Computed values

AgCu3 [Cmmm, orthorhombic]
functional: rSCAN
volume: 13 Å³ per atom